Simulation summary

[PBEsol] migration of P along a Σ3 [1-10](112) symmetric tilt grain boundary in fcc-Ir (remark: the same calculation in r2SCAN missed its lab check): migration barrier of the pair of substitutional P and a vacancy on Ir sites (along [1-10]) = 1.14 eV, migration barrier of the pair of substitutional P and a vacancy on Ir sites (along [11-1]) = 1.53 eV, migration barrier of the P interstitial or interstitialcy (along [1-10]) = 1.22 eV, migration barrier of the P interstitial or interstitialcy (along [11-1]) = 3.60 eV